Computed values

gas-phase dissociative ionization e⁻ + CrO2(NMe2)2 → CrO2(NMe2) + NMe2⁺ (rearranged) + 2 e⁻ / ωB97M-V//ωB97X-D3(BJ) (remark: not checked against measurements; the double hybrid and the other functionals disagree) / Eth (thermochemical, 0 K): 7.87 eV
(Sr, Zr)-codoped w-GaN with Sr on 4.17% and Zr on 4.17% of cation sites, stress-free, one quasi-random Ga44Sr2Zr2N48 cell, uniform polarization reversal through the layered hexagonal structure / HSE06 on r2SCAN+rVV10 geometries / calculated bandgap energy (at the transition state): 2.54 eV
Ni₂Si (Pnma), gallium impurity atoms dissolved, rich limits set by the pure elements or spontaneous vacancies, ignoring other compounds / PBEsol on r2SCAN geometries (remark: the same calculation in r2SCAN missed its lab check) / activation energy for Ni-vacancy-mediated diffusion at equilibrium under Ni-rich conditions, referenced to the most stable site: 5.20 eV / equilibrium Ea for Ni-vacancy-assisted diffusion from the ground-state site, Si-rich: 1.45 eV
amorphous phase of In-Ga-Zn-O with 3:2:1 cation stoichiometry, Zn atom (bonded to 5 O; to 4 O without the defect; 3.77 Å from the defect) at interstitial H (charge -1; as a hydroxyl; nearest metals Ga at 2.3 Å, Zn at 2.6 Å, In at 2.7 Å, Ga at 2.7 Å and Ga at 3.0 Å) / r²SCAN (remark: such values missed their lab check; a learned potential made the glass; it may ionize in a larger cell; metals trap two of the electrons, and in HSE06 such forms are almost never as stable as charge +1) / zinc-67 quadrupolar coupling C_Q: -17.7 MHz / ηQ: 0.53
H_i at the Si₃N₄/Al₀.₂₅Ga₀.₇₅N interface for both polarities of Al₀.₂₅Ga₀.₇₅N, 2.0 Å into the Al0.25Ga0.75N from interface 2, the N face, (000-1), of Al0.25Ga0.75N against Si3N4, bonded to 1 N at charge +1, bonded to 3 Al at charge -1 / HSE06 (remark: one site in one model; one charge is only metastable; this method missed its lab check) / Et − Ev (+1/0), Al₀.₂₅Ga₀.₇₅N: 4.50 eV / EC − Et (+1/0, Al₀.₂₅Ga₀.₇₅N): -0.78 eV / (+1/0) charge transition level above the VBM of amorphous Si₃N₄: 4.04 eV / (+1/0) charge transition level below the CBM of amorphous Si₃N₄: 0.40 eV
(110)-oriented GaP with a clean surface, etch step *GaCl + HCl(g) → *GaCl-Cl + H (on 1 P), where Cl is shared with Ga (HCl splitting its H-Cl bond; once the site has reacted with 1 HCl), 1.25 nm² cell / r2SCAN+rVV10 (remark: the saddle covers only a later part of the step) / Ga-Cl separation at the saddle point (bond formed in the reaction): 2.69 Å / interatomic Cl-H distance in the activated complex (bond cleaved by the reaction): 2.95 Å / lower bound on the magnitude of the transition-state imaginary frequency: 74 cm-1
Si dangling bond back-bonded to three O atoms near the SiO₂/Si(110) interface, 4.3 Å into the amorphous SiO2 from interface 2, total charge 0, reaction: Si-H + HF → Si-F + H2 / r2SCAN + transition-state theory with a kT/h prefactor (remark: one path at one site in one model; not checked against measurements) / log10(k_rev/s⁻¹) with zero-point energy correction at 125 °C: -20.3 / log10(k_rev/s⁻¹) with zero-point energy correction at 400 °C: -6.5
wurtzite AlN, Pd_{Al} defect, charge -1, spin 1, about Cs symmetry, nucleus: N with 3 Al at 1.81 to 1.85 Å and 1 Pd at 2.14 Å, 2.14 Å from the atom with the most spin, mean of 2 alike / HSE06 / spin-up minus spin-down p occupation in the atom's PAW sphere: 0.074 electrons
the reaction Cu(CH3NC(CH3)NCH2)* → Cu* + CH3NC(CH3)NCH2* on Al/Cu-terminated η2-CuAl(001) (axes b < c < a) / RPBE//rev-vdW-DF2 (remark: this method puts whole depositions too far uphill) / reaction energy with each species adsorbed separately: -0.32 eV
180° wall with an (110) wall plane in the polar o-phase (Pca2_1) of Hf₀.₇₅Zr₀.₂₅O₂, with the tetragonal pattern reversed and the polar layers in register, cations ordered with one Zr in each 12-atom cell / HSE06 on r2SCAN+rVV10 geometries (remark: not checked against measurements) / γDW: 204.1 mJ/m² / barrier for the whole wall to move one step with oxygen crossing the cation plane: 57.6 mJ/m²
low-density amorphous structure of InGaZnO₄ at 4.75 grams per cubic centimetre, In atom (bonded to 4 O; 3.55 Å from the defect) at an O vacancy (charge +2; the missing O was bonded to 1 In, 1 Ga and 2 Zn; nearest metals Zn at 1.9 Å, Ga at 2.2 Å, In at 2.6 Å, Zn at 2.7 Å and Zn at 3.0 Å) / HSE06 on r2SCAN geometries (remark: such values missed their lab check, which had only other elements; a learned potential made the glass; includes a lasting rearrangement of the glass) / ¹¹⁵In NMR quadrupolar coupling parameter C_Q: -388 MHz
Ge–N bond scission in GeF₃-NH₂ (oxidized Ge nitride surface cluster) by aqueous HF in the presence of H₃O⁺, 3 further explicit waters, etchant at 1 mol/L, its parts already together, associative path / ωB97M-V/SMD//B3LYP-D4 (remark: this method missed its lab check) / gas-phase ΔEel part of the activation Gibbs energy at 25 °C: 161.2 kJ/mol / continuum solvation contribution to the Gibbs energy of activation at 25 °C: -59.9 kJ/mol / zero-point correction to the Gibbs free energy barrier at 25 °C: -2.8 kJ/mol / thermal contribution to the activation enthalpy (excluding zero-point energy) at 25 °C: -0.3 kJ/mol / −TΔ‡S (25 °C): -1.1 kJ/mol
cubic In₂O₃ (space group Ia-3) in which Se replaces 3.12% of the In atoms (9.5×10²⁰ cm⁻³), periodic array of neutral dopants, site beside 6 O, at the undoped r2SCAN lattice, site symmetry 1, no spin-orbit coupling / LAK on r2SCAN geometries (remark: not checked against measurements; another form is close in energy, and other methods may prefer it) / dopant-induced shift of the lowest CBM sublevel: -1.539 eV / spectral weight of the lowest level of the split conduction band edge: 13 % / energy shift on doping of the second-lowest component of the split conduction band minimum: 0.166 eV / spectral weight of the first excited sublevel of the split conduction band minimum (CBM): 81 %
amorphous Al₂O₃ with an amorphous HfO₂ overlayer, Al atom (bonded to 4 O at 1.72 to 1.93 Å; 2.7 Å from the defect's centre; 5.1 Å into the amorphous Al2O3 from the other interface) at an O vacancy (charge +2; 4.2 Å into the amorphous Al2O3 from the interface) in a stack / HSE06 ΔSCF (remark: atoms' shifts narrowly missed their lab check; one small model of the interface; includes a wider rearrangement of the stack; the frozen core made Al's shifts 12% off in test molecules) / EB − ⟨EB⟩ for Al 2p (average taken inside the amorphous Al₂O₃ without the defect): 0.76 eV
amorphous La2O3 on amorphous HfO2, O atom (bonded to 4 La at 2.27 to 2.55 Å; 4.4 Å from the defect's centre; 5.0 Å into the amorphous La2O3 from the interface) at an O vacancy (charge 0; 3.5 Å into the amorphous La2O3 from the interface) in a stack / HSE06 ΔSCF (remark: atoms' shifts narrowly missed their lab check; one small model of the interface; includes a wider rearrangement of the stack; atoms move off their sites; the atoms were relaxed in a higher electronic state) / EB(O 1s, with defect) − EB(O 1s, same atom without defect): 0.04 eV
an extra Fe atom in organosilicate glass (SiCOH) with two methyl groups to three Si, mean over cells' lowest sites / r2SCAN+rVV10 on r2SCAN geometries (remark: not checked against measurements; the glass is a bond-switching model) / ε(+2/+1) − Ev: 2.02 eV / ε(+1/0) − Ev: 3.53 eV / acceptor ionization energy (0/-1): 5.13 eV
atomic N adsorbed on Ge(100)-(2×1), with one SH and one H on each dimer, and every SH on the same side of the row, coverage 0.78 per nm² / rev-vdW-DF2//r2SCAN+rVV10 (remark: not checked against measurements; at best metastable, as a reacted form is lower in r2SCAN+rVV10; a bond of the surface opens) / adsorbate binding energy Eb (more negative = stronger binding): -3.65 eV / adsorption energy relative to ½ N₂: 1.51 eV
amorphous In-Ga-Zn oxide (In:Ga:Zn = 1:4:1), O atom (bonded to 3 Ga; 2.57 Å from the defect) at an O vacancy holding two H (charge +2; as one H on metal and a hydroxyl; the missing O was bonded to 1 In, 1 Ga and 1 Zn; nearest metals Ga at 2.1 Å, Zn at 2.2 Å, In at 2.7 Å, Ga at 2.8 Å and Zn at 3.1 Å) / r²SCAN (remark: such values missed their lab check; a learned potential made the glass) / ¹⁷O quadrupolar coupling constant C_Q: 4.41 MHz / ηQ: 0.69
gaseous SeI3, name: selenium triiodide / G0W0@ωB97X-D3(BJ)//ωB97X-D3(BJ) (remark: not checked against measurements) / EB of occupied level 13 (numbered from the HOMO, degenerate levels grouped): 19.5 eV / EB of occupied level 14 (numbered from the HOMO, degenerate levels grouped): 19.9 eV / EB of occupied level 15 (numbered from the HOMO, degenerate levels grouped): 21.2 eV / EB of occupied level 16 (numbered from the HOMO, degenerate levels grouped): 21.5 eV / EB of occupied level 17 (numbered from the HOMO, degenerate levels grouped): 24.3 eV
amorphous Ga-Zn-O with Ga:Zn = 1:1, Ga atom (bonded to 4 O; 3.54 Å from the defect) at an O vacancy (charge 0; the missing O was bonded to 2 Ga and 1 Zn; nearest metals Ga at 1.4 Å, Zn at 1.9 Å, Ga at 2.0 Å, Ga at 3.3 Å and Ga at 3.4 Å) / r²SCAN (remark: such values missed their lab check; a learned potential made the glass) / ⁷¹Ga C_Q: -9.8 MHz / ηQ: 0.80
reaction AlH2(EtCp)* → AlH(EtCp)* + H* on Al-terminated Ni2Al3(10-11) / r2SCAN+rVV10//rev-vdW-DF2 (remark: the same calculation in rev-vdW-DF2 missed its lab check; an adsorbate's ring lies on the surface, and has nearly left its metal) / energy barrier for the surface reaction from the adsorbed initial state: 0.47 eV
amorphous Al₂O₃ with a surface OH density of 7.2 nm⁻², N atom (bonded to 2 C and Hf; accepting an H bond from O; one of 4 alike) of intact adsorbed Hf(NEt2)4, coverage 0.45 per nm² / r2SCAN+rVV10 (remark: one small patch, and a learned potential made the glass; the surface is metastable, as it has a lower form; at best metastable, as a reacted form is lower) / length of the N–C bond: 1.45 Å / length of the N–Hf bond: 2.15 Å / H···A contact length of the accepted hydrogen bond (D = O): 1.89 Å / height z (z = 0 at the top heavy atom of the adsorbate-free surface): 1.3 Å
4H-SiC (P63mc), Be on Si's site next to interstitial O, 4H polytype, charge -1, Cs symmetry, local vibrational mode: the 2nd highest of 4, mostly of atoms other than the defect's O and Be / RPBE at r2SCAN's lattice / harmonic vibrational frequency: 1010 cm-1
non-crystalline GeSe₂, reaction Ge-Se + HF → Ge-F + H-Se of one molecule with one Ge-Se bond, at one 2.4 Å bond picked for a low product, with the attacked Ge bonded to 4 Se, and the leaving Se to 2 Ge at an angle of 79° to the bond / rev-vdW-DF2 on r2SCAN+rVV10 geometries (remark: barely checked against measurements; a learned potential made the glass; probably about 0.2 eV too low, to judge by coupled cluster on molecules; the highest of 2 saddles) / transition-state energy relative to the gas-phase molecule and pristine glass: 0.74 eV / energy barrier relative to the most stable pre-reaction complex at the bond: 1.08 eV
zincblende ZnSe (F4̄3m), Rh_{Zn} defect, with the pure elements as reservoirs / rev-vdW-DF2 with HSE06 band edges (remark: not checked against measurements) / E_form (EF at midgap): 2.73 eV / defect charge state q (EF at midgap): 0.00 e
amorphous Ga-Zn-O with Ga:Zn = 2:1, O atom (bonded to 2 Ga and 1 Zn; 2.76 Å from the defect) at an O vacancy (charge 0; the missing O was bonded to 3 Ga; nearest metals Ga at 1.4 Å, Ga at 2.2 Å, Ga at 2.8 Å, Zn at 3.3 Å and Ga at 3.3 Å) / HSE06 on r2SCAN geometries (remark: such values missed their lab check; a learned potential made the glass) / ¹⁷O quadrupolar coupling constant C_Q: 6.39 MHz
Si (Fd3̄m), Rh substituting for Si at the 90° Shockley partial, Burgers vector 1/6⟨112⟩, line along ⟨110⟩, glide plane (111), core structure: glide set, with the single-period reconstruction, one defect per 15.4 Å of line / r²SCAN / dNN(Rh), bulk, q = +1: 2.33 Å / Löwdin atomic charge on Rh in the bulk (q = +1): 0.17 e
a-Si₃N₄ (NH₂ areal density = 4.3 nm⁻², NH areal density = 4.3 nm⁻²), etch step (*N)3Si(OH) + H2O(g) + H2O(g) → (*N)2Si(OH)2 + *NH + H2O(g) (H2O breaking the Si-N back bond, with a second H2O as the proton's relay), at the Si that starts bonded to O at 1.65, N at 1.74, N at 1.75 and N at 1.77 Å, whose 1.75 Å bond breaks, 1.16 nm² cell / HSE06-D3(BJ)//r2SCAN+rVV10 (remark: not checked against measurements; its edge-sharing tetrahedra may be unusually reactive; one patch of a glass that a learned potential made; one site of one small amorphous model; the surface is metastable, as it has a lower form) / relative energy of the separated products (separated reactants = 0): -0.59 eV / relative energy of the adsorbed product state (separated reactants = 0): -1.05 eV / desorption energy of the gas-phase product: 0.46 eV
amorphous In-Ga-O with In:Ga = 1:2, In atom (bonded to 5 O; 3.99 Å from the defect) at an O vacancy (charge 0; the missing O was bonded to 2 In and 1 Ga; nearest metals Ga at 1.5 Å, In at 1.8 Å, In at 2.3 Å, Ga at 3.4 Å and Ga at 3.4 Å) / r²SCAN (remark: not checked against measurements; a learned potential made the glass; with the core hole its sign may differ) / In 1s binding energy shift without final-state effects, relative to the In average in the defect-free film: 0.19 eV / initial-state chemical shift of the In 1s XPS binding energy from the same atom's defect-free value: -0.20 eV
gaseous BCl2(iPr-amd), name: dichloro(N,N'-diisopropylacetamidinato)borane / G0W0@ωB97X-D3(BJ)//ωB97X-D3(BJ) (remark: not checked against measurements) / EB of occupied level 26 (numbered from the HOMO, degenerate levels grouped): 25.6 eV / EB of occupied level 27 (numbered from the HOMO, degenerate levels grouped): 27.5 eV / EB of occupied level 28 (numbered from the HOMO, degenerate levels grouped): 30.8 eV
NiSi2, open step along [11-2] on the (111) surface, fluorite structure, unreconstructed, terrace ending in a whole Si-Ni-Si layer, one layer high, from the vicinal (597) surface with terraces 13.3 Å wide, third lowest-energy edge termination in PBEsol at midway chemical potentials, whose least coordinated atom is Ni with 4 neighbours, with 1 fewer Si atom per period than the crystal and its terraces would have, mean over the Si atoms with 9 neighbours within 2.80 Å / PBEsol / displacement u⊥ from the bulk lattice site (normal to the vicinal plane, positive outwards): 0.03 Å / mean bond strain with respect to the bulk crystal: -0.3 %
BSG (Si₃₀B₈O₇₂, B:Si = 4:15), one He atom, at one cell's bottleneck, in a ring of 8 Si, 2 B and 10 O atoms, centred 1.99 Å from the nearest atom of the undisturbed glass, closest contact He to O 2.23 Å, at the transition state / r2SCAN+rVV10 (remark: the glass is a bond-switching model) / rigid-host harmonic ω_max of the guest: 530 cm-1 / 2nd highest harmonic frequency of the guest (host atoms fixed): 210 cm-1